Computed values

Formula & Space group & Theory & Result \\
\hline
monoclinic Sn$_4$AsTe$_2$S & P2/m & r2SCAN+rVV10 & Im ε$_{inter}$ at ħω = 0.5 eV 34; Im ε$_{inter}$ at ħω = 0.75 eV 11; Im ε$_{inter}$ at ħω = 1 eV 10; Im ε$_{inter}$ at ħω = 1.25 eV 29; Im ε$_{inter}$ at ħω = 1.5 eV 53; Im ε$_{inter}$ at ħω = 2 eV 47 \\
CoCrN2 & R3m & DFT-r2SCAN & Im ε$_{inter}$ at ħω = 3 eV 12; Im ε$_{inter}$ at ħω = 5 eV 5.1 \\
tetragonal SrPd$_4$In$_8$ & I4/mmm & DFT-r2SCAN & Im ε$_{inter}$ at ħω = 3 eV 12; Im ε$_{inter}$ at ħω = 5 eV 6.4 \\
tetragonal MgIn$_5$Sn & P4/mmm & DFT-r2SCAN & Im ε$_{inter}$ at ħω = 0.5 eV 110; Im ε$_{inter}$ at ħω = 0.75 eV 77; Im ε$_{inter}$ at ħω = 1 eV 74; Im ε$_{inter}$ at ħω = 1.25 eV 60; Im ε$_{inter}$ at ħω = 1.5 eV 49; Im ε$_{inter}$ at ħω = 2 eV 20 \\